| crystal | symmetry | case | method | result |
|---|---|---|---|---|
| orthorhombic V3PbC | Cmcm | under 8 GPa | PBEsol | electronic density of states near the Fermi level (within about 0.2 eV) 0.711 states/eV per atom |
| tetragonal Ti4Mo5Al | P4/mmm | - | PBEsol | electronic density of states near the Fermi level (within about 0.2 eV) 1.180 states/eV per atom |
| monoclinic Y2NiCd | P2_1/m | - | PBEsol | electronic density of states near the Fermi level (within about 0.2 eV) 0.781 states/eV per atom |
| Ni4In3Sn2Sb | P3m1 | -2.4% biaxial strain in the (0001) plane | r2SCAN | electronic density of states near the Fermi level (within about 0.2 eV) 0.350 states/eV per atom; strain-induced change in total energy 10.87 meV atom⁻¹; mean in-plane normal stress in the tension-positive convention -3.935 GPa |